Calculated properties

Task: estimate the r2SCAN+rVV10 result for La,Sc-codoped polar orthorhombic (Pca2_1) HfO2 with La on 3.12% and Sc on 3.12% of the cation sites and compensating vacancies on 1.56% of the O sites (fully relaxed, one Hf30LaScO63 SQS, uniform switching through the tetragonal P4_2/nmc structure) (remark: the tetragonal structure is distorted).
Answer: transition-state volume per cation 33.59 Å³ and theoretical band gap (at the transition state) 4.51 eV

Task: estimate the r2SCAN+rVV10 result for wurtzite Ga0.75Sc0.25N doped with 8.33% B on the cation sites (zero external stress, random alloy modelled by one Ga32Sc12B4N48 SQS).
Answer: V per cation 23.41 Å³, axial ratio c/a 1.579 and mean wurtzite internal parameter u 0.3788

Task: estimate the r2SCAN+rVV10 result for wurtzite AlN with Dy on 16.7% of the cation sites (stress-free, one quasi-random Al40Dy8N48 cell).
Answer: V per cation 22.86 Å³, axial ratio c/a 1.578 and mean wurtzite internal parameter u 0.3859

Q: What does r2SCAN+rVV10 give for wurtzite ZnO doped with 75% Mg on the cation sites (zero external stress, random alloy modelled by one Mg36Zn12O48 SQS)?
A: The V per cation is 23.43 Å³, the axial ratio c/a is 1.558 and the mean wurtzite internal parameter u is 0.3898.

Task: estimate the r2SCAN+rVV10 result for P21/c HfO2 with 6.25% of the cations replaced by Al and 6.25% by Nb (Hf28Al2Nb2O64 SQS supercell, one configuration, matched to the polar phase's (001) plane at 0% biaxial strain, own lowest-energy orientation).
Answer: V per cation 33.64 Å³ and average in-plane stress (positive = tensile, negative = compressive) 1.2 GPa

Q: What does r2SCAN+rVV10 give for Ga-substituted polar orthorhombic Hf0.5Zr0.5O2 with Ga on 6.25% of cation sites and 1.56% of the O sites vacant to compensate it ((001) layer biaxially strained by 0%, one Hf15Zr15Ga2O63 quasirandom cell, no configurational averaging)?
A: The V per cation is 33.34 Å³, the average polar anion displacement relative to the fluorite structure is 0.247 Å and the average in-plane stress (positive = tensile, negative = compressive) is 0.0 GPa.

Q: What does r2SCAN+rVV10 give for HfO2:Gd (6.25 cat%) in the monoclinic P21/c phase with compensating V_O on 1.56% of sites (Hf30Gd2O63 SQS supercell, one configuration, matched to the polar phase's (111) plane at 0% biaxial strain, own lowest-energy orientation) (remark: the monoclinic phase is strongly distorted)?
A: The V per cation is 35.22 Å³ and the average in-plane stress (positive = tensile, negative = compressive) is 3.2 GPa.

Task: estimate the r2SCAN+rVV10 result for wurtzite ZnO doped with 4.17% Sr on the cation sites (zero pressure, single Zn46Sr2O48 SQS realization, lowest switching path found with all atoms free to move independently, 48 f.u.).
Answer: transition-state volume per cation 24.42 Å³, lattice parameter ratio c/a of the transition-state structure 1.599 and theoretical band gap (at the transition state) 1.32 eV

Q: What does r2SCAN+rVV10 give for Al,V-codoped polar orthorhombic HfO2 (Pca2₁) with 6.25% Al and 6.25% V on the cation sites (zero external stress, random alloy modelled by one Hf28Al2V2O64 SQS)?
A: The V per cation is 32.99 Å³ and the average polar anion displacement relative to the fluorite structure is 0.195 Å.

Q: What does r2SCAN+rVV10 give for monoclinic (P21/c) HfO2 with Sn on 6.25% of the cation sites (clamped to the polar phase's (111) plane at +2% biaxial strain, in its own lowest orientation, one quasi-random Hf30Sn2O64 cell)?
A: The V per cation is 33.17 Å³ and the average in-plane stress (positive = tensile, negative = compressive) is -2.5 GPa.

Task: estimate the r2SCAN+rVV10 result for monoclinic ZrO2 (P21/c) with uncompensated O vacancies on 3.12% of O sites (clamping: polar-phase (001) plane at -2% biaxial strain, orientation: lowest in energy for this phase, cell: Zr32O62).
Answer: V per cation 33.94 Å³ and average in-plane stress (positive = tensile, negative = compressive) -9.2 GPa

Q: What does r2SCAN+rVV10 give for wurtzite-structure AlN containing 16.7 at.% magnesium and 16.7 at.% silicon relative to total cations ((0001) layer biaxially strained by +3%, one Al32Mg8Si8N48 quasirandom cell, no configurational averaging)?
A: The V per cation is 21.79 Å³, the axial ratio c/a is 1.522, the mean wurtzite internal parameter u is 0.3908 and the average in-plane stress (positive = tensile, negative = compressive) is 11.6 GPa.

Task: estimate the r2SCAN+rVV10 result for polar orthorhombic (Pca21) HfO2 with Al on 3.12% of the cation sites and V on 3.12% of the cation sites (stress-free, one quasi-random Hf30AlVO64 cell).
Answer: V per cation 32.98 Å³ and average polar anion displacement relative to the fluorite structure 0.255 Å

Q: What does r2SCAN+rVV10 give for the antipolar Pbca phase of HfO2 with 6.25% Ti substitution on the cation sublattice (Hf30Ti2O64 SQS supercell, one configuration, matched to the polar phase's (001) plane at +3% biaxial strain, own lowest-energy orientation)?
A: The V per cation is 33.63 Å³ and the average in-plane stress (positive = tensile, negative = compressive) is 11.9 GPa.

Task: estimate the r2SCAN+rVV10 result for polar orthorhombic Hf0.5Zr0.5O2 (No. 29) with 3.12% of the anions replaced by N and 1.56% of the O sites vacant to balance charge (unstressed, a single quasi-random Hf16Zr16O61N2 supercell, uniform P reversal in which polar and spacer layers trade places).
Answer: transition-state volume per cation 33.70 Å³ and theoretical band gap (at the transition state) 3.52 eV

Task: estimate the r2SCAN+rVV10 result for wurtzite GaN with Sc on 33.3% of the cation sites ((0001) film at +3% biaxial strain, one quasi-random Ga32Sc16N48 cell, lowest unconstrained path found for polarization reversal in 48 formula units).
Answer: transition-state volume per cation 24.97 Å³, lattice parameter ratio c/a of the transition-state structure 1.469 and theoretical band gap (at the transition state) 2.28 eV

Task: estimate the r2SCAN+rVV10 result for wurtzite GaN doped with 33.3% Y on the cation sites ((0001) layer biaxially strained by -3%, one Ga32Y16N48 quasirandom cell, no configurational averaging).
Answer: V per cation 25.72 Å³, axial ratio c/a 1.659, mean wurtzite internal parameter u 0.3755 and average in-plane stress (positive = tensile, negative = compressive) -7.1 GPa

Q: What does r2SCAN+rVV10 give for P42/nmc tetragonal Hf0.5Zr0.5O2:(Al,F), Al on 3.12% of cation sites, F on 1.56% of anion sites (zero external stress, random alloy modelled by one Zr16Hf15AlO63F SQS)?
A: The V per cation is 33.23 Å³.

Q: What does r2SCAN+rVV10 give for polar orthorhombic (Pca21) Hf0.5Zr0.5O2 with Al on 6.25% of the cation sites and compensating vacancies on 1.56% of the O sites ((001) film at -1% biaxial strain, one quasi-random Hf15Zr15Al2O63 cell)?
A: The V per cation is 32.74 Å³, the average polar anion displacement relative to the fluorite structure is 0.247 Å and the average in-plane stress (positive = tensile, negative = compressive) is -4.4 GPa.

Task: estimate the r2SCAN+rVV10 result for layer-ordered yttrium-substituted ZrO2 in the polar oIII phase (Pca2_1, 12.5 cat.% dopant filling consecutive cation planes in turn normal to a, compensated by V_O on 3.12% of the O sublattice) (supercell of Zr28Y4O62, σij = 0 for all components) (remark: the polar phase is strongly distorted).
Answer: V per cation 34.41 Å³ and average polar anion displacement relative to the fluorite structure 0.172 Å

Task: estimate the r2SCAN+rVV10 result for (Al, Si)-codoped HfO2 in the antipolar Pbca structure (6.25% and 3.12% cation substitution, respectively, with compensating vacancies at 1.56% of O sites) (zero external stress, random alloy modelled by one Hf29Al2SiO63 SQS).
Answer: V per cation 32.38 Å³

Task: estimate the r2SCAN+rVV10 result for wurtzite Al0.75Sc0.25N doped with 4.17% Gd on the cation sites (zero pressure, single Al34Sc12Gd2N48 SQS realization, lowest switching path found with all atoms free to move independently, 48 f.u.) (remark: 4f levels left out).
Answer: transition-state volume per cation 23.35 Å³, lattice parameter ratio c/a of the transition-state structure 1.550 and theoretical band gap (at the transition state) 3.11 eV

Task: estimate the r2SCAN+rVV10 result for wurtzite-structure AlN containing 8.33 at.% zinc and 8.33 at.% silicon relative to total cations ((0001) layer biaxially strained by +1%, one Al40Zn4Si4N48 quasirandom cell, no configurational averaging).
Answer: V per cation 21.06 Å³, axial ratio c/a 1.584, mean wurtzite internal parameter u 0.3834 and average in-plane stress (positive = tensile, negative = compressive) 4.5 GPa

Q: What does r2SCAN+rVV10 give for polar orthorhombic (Pca21) HfO2 with Ce on 6.25% of the cation sites ((001) film, -1% biaxial strain, Hf30Ce2O64 SQS cell, homogeneous polarization switching with polar and spacer layers interchanged)?
A: The transition-state volume per cation is 33.16 Å³ and the theoretical band gap (at the transition state) is 2.71 eV.